formula & space group & case & method & remark & hole effective mass (harmonic mean over directions) [m₀] \\
\hline
Pb$_4$SbBr$_5$ & C2/m & same cell size and shape as Ba$_4$SbBr$_5$ & r2SCAN & doubtful & 0.412 \\